Calculated properties

When Ga3AlSb3As [Amm2] is calculated with DFT (LDA) (remark: doubtful: it includes the strain energy of another functional's geometry), the mixing enthalpy with respect to Amm2 Ga3AlSb4 and Amm2 Ga3AlAs4 is 38.37 meV per atom. We ran DFT (LDA) on Ga3AlSbAs3 [Amm2] (remark: doubtful: it includes the strain energy of another functional's geometry) and found that its mixing enthalpy with respect to Amm2 Ga3AlSb4 and Amm2 Ga3AlAs4 is 41.01 meV per atom.